Simulation summary

Task: estimate the rev-vdW-DF2//r²SCAN+rVV10 result for the reaction N-H* + Ru(EtCp)2 → N-Ru(EtCp)* + EtCpH (Ru(EtCp)2 = bis(ethylcyclopentadienyl)ruthenium) at a full inhibitor layer of pivalic acid (bound by tBuCOOH + NH2* → C5H9O2* + NH3; 3.4 per nm²), less one molecule per cell, on amorphous Si3N4 with surface densities of 4.3 NH2 and 4.3 NH per nm² (A = 1.16 nm² per cell) (remark: not checked against measurements; its edge-sharing tetrahedra may be unusually reactive; one patch of a glass that a learned potential made; the slab has a lower form).
Answer: reaction energy (from the separated reactants to the adsorbed products) 2.89 eV and reaction energy (from the separated reactants to the separated products) 2.37 eV

Task: estimate the hybrid DFT (HSE06) result for the complex formed by oxygen replacing carbon and phosphorus replacing silicon in 3C-carborundum (F-43m) (most stable configuration of each charge state) (remark: the pair may not be bound; not checked against measurements).
Answer: relaxation volume (charge +3, Fermi level at the valence band top) -1.7 Å³, relaxation volume (charge +3, Fermi level at the conduction band bottom) -2.9 Å³, slope of the formation energy with tensile biaxial strain in the (001) plane (charge +3, Fermi level at the valence band top) 33 meV/%, slope of the formation energy with tensile strain under uniaxial stress along [110] (charge +3, Fermi level at the valence band top, minimum over orientations) -25 meV/% and slope of the formation energy with tensile strain under uniaxial stress along [110] (charge +3, Fermi level at the valence band top, maximum over orientations) 59 meV/%

Q: What does HSE06 on r²SCAN geometries give for a Zn atom (bonded to 4 O; 3.43 Å from the defect) at an O vacancy (charge 0; the missing O was bonded to 1 In, 1 Ga and 2 Zn; nearest metals Ga at 1.6 Å, Zn at 1.7 Å, In at 2.4 Å, Zn at 2.6 Å and Zn at 3.3 Å) in amorphous In-Ga-Zn oxide (In:Ga:Zn = 1:1:4) (remark: such values missed their lab check; a learned potential made the glass)?
A: The quadrupole coupling C_Q of ⁶⁷Zn is -19.5 MHz.

Task: estimate the DFT (r2SCAN) result for an O atom (bonded to 2 Ga and 1 Zn; 3.29 Å from the defect) at an O vacancy holding one H (charge -1; as H on metal; the missing O was bonded to 1 Ga and 2 Zn; nearest metals Zn at 1.9 Å, Ga at 2.0 Å, Zn at 2.1 Å, Ga at 2.6 Å and Zn at 2.9 Å) in amorphous-phase InGaZnO4 (remark: such values missed their lab check; a learned potential made the glass; metals trap two of the electrons, and in HSE06 such forms are almost never as stable as charge +1; includes a lasting rearrangement of the glass).
Answer: quadrupole coupling C_Q of ¹⁷O 4.95 MHz and field-gradient asymmetry η 0.89